Simulation summary

InMe3 adsorbed on bare amorphous Al2O3, coverage 0.90 per nm², intact
functional: r2SCAN+rVV10
remark: partly dissociated, with a bond stretched by over 18%; one small patch, and a learned potential made the glass; at best metastable, as a reacted form is lower in r2SCAN+rVV10
q_ads (Bader, net): -0.03 e
E_vac(after adsorption) − E_vac(before adsorption): -0.68 eV

a single In adatom at a close-packed step of Ag(100)
functional: transition-state theory on r2SCAN+rVV10
remark: this method missed its lab check on barriers; the prefactor is assumed, and may be tenfold off
exchange-mediated step-descent rate per path, 25 °C: 1.6e+06 s⁻¹
exchange-mediated step-descent rate per path, 100 °C: 2.7e+07 s⁻¹
exchange-mediated step-descent rate per path, 250 °C: 7e+08 s⁻¹
exchange-mediated step-descent rate per path, 400 °C: 4.3e+09 s⁻¹